formula & space group & system & theory & result \\
\hline
TeAsCl & - & isolated sheet & LDA & computed widest gap near the Fermi level 1.681 eV; computed gap between filled and empty levels 1.681 eV \\
tetragonal MoV$_2$O$_6$ & P4$_2$/mnm & (100) surface, d$_{slab}$ = 7.0 Å & r²SCAN+rVV10 & density of states within about 0.2 eV of the Fermi level 0.242 states/eV per atom; spin polarisation near the Fermi level 98.92 %; largest spin moment on one atom 1.540 μB \\
1T-silicon ditelluride & - & Br replacing Te, 1 out of 18 & r²SCAN+D3(BJ) & density of states within about 0.4 eV of the Fermi level 0.331 states/eV per atom \\
orthorhombic Zn$_2$AgMg$_5$ & Fmmm & - & r²SCAN & density of states within about 0.4 eV of the Fermi level 0.301 states/eV per atom \\
tetragonal W$_3$V$_2$Ta & P4/mmm & Mo replacing W (next to 8 V and 6 W), 1 out of 12 & r²SCAN-L & density of states within about 0.4 eV of the Fermi level 0.854 states/eV per atom \\
cadmium telluride (CdTe) & - & Re replacing Cd, 1 out of 16 & PBEsol & substitution energy 4.61 eV \\
Ni3In & Pm-3m & Sb substituting for In, 1 in 8 & HSE06 & density of states within about 0.4 eV of the Fermi level 0.260 states/eV per atom; net spin moment of the cell 11.37 μB; largest spin moment on one atom 0.599 μB \\
tetragonal Al$_2$CuMo & P4/mmm & In replacing Al, 6.25% In-doped & r²SCAN & density of states within about 0.4 eV of the Fermi level 0.374 states/eV per atom; spin polarisation near the Fermi level 24.65 %; largest spin moment on one atom 0.592 μB \\
monoclinic ZnFr$_2$Te$_2$ & C2/c & As replacing Te, 1 out of 12 & r²SCAN & net spin moment of the cell 1 μB; largest spin moment on one atom 0.420 μB \\
CdAs2 & I4122 & V substituting for Cd, 1 in 16 & r²SCAN & net spin moment of the cell 2.99 μB; largest spin moment on one atom 2.612 μB \\
triclinic SnGe$_2$Si$_4$ & P1 & Tl replacing Sn (next to 1 Ge, 1 Si and 2 Sn), 1 out of 4 & r²SCAN & substitution energy 0.40 eV \\
monoclinic Au$_5$Ca$_4$Si$_3$ & Cm & - & r²SCAN+SOC & density of states within about 0.4 eV of the Fermi level 0.316 states/eV per atom \\